Simulation summary

Formula	System	Functional	Remark	Initial-state Ti 2p BE with the defect minus that without it, for one atom 1.9 Å from the defect center [eV]	Defect-induced Hf 4f XPS binding energy shift in the initial-state approximation for the one atom of the lower-valued of 2 types located 2.0 Å from the center of the defect [eV]	Initial-state contribution to the defect-induced Hf 4f binding-energy shift ΔE$_{B}$ of an individual atom 2.0 Å from the defect center (algebraically higher of 2 distinct shifts at that distance) [eV]	Initial-state O 1s BE with the defect minus that without it, for one atom 2.3 Å from the defect center [eV]	Initial-state N 1s BE with the defect minus that without it, for one atom 2.6 Å from the defect center [eV]	Initial-state N 1s BE with the defect minus that without it, for one atom 2.7 Å from the defect center [eV]
amorphous HfO$_{2}$ sandwiched between TiN(001) electrodes	interstitial O (1.7 Å into the amorphous HfO2 from the electrode's outer plane; nearest its centre are O at 0.0 Å, Ti at 1.9 Å and Hf at 2.0 Å) in a stack	PBEsol on r2SCAN geometries	atoms' shifts narrowly missed their lab check; one small model of the interface; the stack has a lower, rebuilt form; includes a wider rearrangement of the stack; atoms move off their sites	-0.04	0.19	0.55	-0.74	-0.16	-0.40